Simulation summary

tetragonal stannic sulfide (SnS2) [I41/amd, No. 141], Al substitutional on Sn (Al_{Sn}), 1 in every 8 substituted by DFT-PBEsol -> calculated largest spacing between adjacent energy levels near the Fermi level 0.973 eV, calculated occupied-unoccupied gap 0.000 eV; vs experiment: undoped SnS2 (CdI2 type, P-3m1): band gap = 2.22 eV (single crystal, 300 K, indirect, allowed transitions, optical absorption)
trigonal Hf3S4Se2 [P3m1, No. 156], neutral Se vacancy (V_{Se}) (site 1 of 2), 36 atoms per supercell by PBE+D3(BJ) (remark: doubtful: the moment doesn't fit the electron count, so bands are partly filled on this k-mesh) -> net spin magnetic moment per cell 1.698 μB, maximum local spin moment 0.203 μB
gallium sesquiselenide (Ga2Se3), (010) film, slab thickness of about 12 Å by revPBE+D3(BJ) -> electron affinity 3.92 eV
tetragonal ordered Cd0.5Zn0.5Te [I-42d, No. 122] by bond-order (force field) -> average volume per atom 30.5 Å3/atom
HfMoCO [P3m1], Nb substituting for Hf, 11.1% Nb by DFT-PBE -> average DOS within approximately ±0.4 eV of the Fermi level 0.463 states/eV per atom
1T-titanium(IV) selenide, sheet, 2L by SCAN -> average DOS within approximately ±0.2 eV of the Fermi level 0.233 states/eV per atom
tetragonal CdMoO6Te [P-421m, No. 113] by r2SCAN+D3(BJ) (remark: doubtful) -> m_h* (harmonic average over directions) 2.283 mₑ
ZrSnS4 [P2/m], sheet, 2 layers by PBE+D3(BJ) -> electron affinity 6.35 eV